Simulation summary

[r2SCAN] Hf2CN [Pm]: shortest bond length from C to its first coordination sphere = 2.238 Å, first-shell C bond distance (max.) = 2.317 Å
[r2SCAN] Ti4Nb2C3N3 [Pm, #6]: shortest bond length from C to its first coordination sphere = 2.118 Å, first-shell C bond distance (max.) = 2.183 Å
[PBEsol] Si3C2Ge [Cm, #8]: shortest bond length from C to its first coordination sphere = 1.873 Å, first-shell C bond distance (max.) = 2.096 Å
[PBEsol] Sn6C5 [C2/m]: shortest bond length from C to its first coordination sphere = 2.320 Å, first-shell C bond distance (max.) = 2.446 Å
[PBEsol] Ti3W3C5 [Cm, #8]: shortest bond length from C to its first coordination sphere = 2.022 Å, first-shell C bond distance (max.) = 2.190 Å
[PBEsol] CrTiCN [Cm]: shortest bond length from C to its first coordination sphere = 2.021 Å, first-shell C bond distance (max.) = 2.112 Å
[PBEsol] Ti5WC3 [Cm]: shortest bond length from C to its first coordination sphere = 2.046 Å, first-shell C bond distance (max.) = 2.129 Å
[PBEsol] Ti3CN2 [C2/m, #12]: shortest bond length from C to its first coordination sphere = 2.101 Å, first-shell C bond distance (max.) = 2.128 Å
[PBEsol] Pb2CGe [Cm, #8]: shortest bond length from C to its first coordination sphere = 2.243 Å, first-shell C bond distance (max.) = 2.341 Å
[r2SCAN] Hf3CN2 [P21/m, #11]: shortest bond length from C to its first coordination sphere = 2.238 Å, first-shell C bond distance (max.) = 2.277 Å
[PBEsol] Ta2TiVC4 [P2/m, #10]: shortest bond length from C to its first coordination sphere = 2.131 Å, first-shell C bond distance (max.) = 2.202 Å
[PBE] TiTa2NbC4 [P2/m, #10]: shortest bond length from C to its first coordination sphere = 2.212 Å, first-shell C bond distance (max.) = 2.238 Å
[PBEsol] Ge9C [Cm, #8]: shortest bond length from C to its first coordination sphere = 2.011 Å, first-shell C bond distance (max.) = 2.189 Å
[PBE] Ti2NbTa2C5 [C2/m]: shortest bond length from C to its first coordination sphere = 2.166 Å, first-shell C bond distance (max.) = 2.272 Å
[PBEsol] Ge7C [C2/m]: shortest bond length from C to its first coordination sphere = 2.041 Å, first-shell C bond distance (max.) = 2.089 Å
[PBEsol] SrC2N2Se2 [C2/c]: shortest bond length from C to its first coordination sphere = 1.188 Å, first-shell C bond distance (max.) = 1.188 Å